Q: What does r²SCAN+rVV10 give for Pd8Au7In3 [Amm2]?
A: The magnetic moment is 0.00 μ_B/atom.

Task: estimate the r2SCAN result for Li2Sr2GaAlN4 [P-1].
Answer: magnetic moment 0.00 μ_B/atom

Task: estimate the r2SCAN result for calcium metaniobate [Pnma].
Answer: magnetic moment 0.00 μ_B/atom

Q: What does r2SCAN give for Zr3Ni5Pt4 [C2/m]?
A: The magnetic moment is 0.00 μ_B/atom.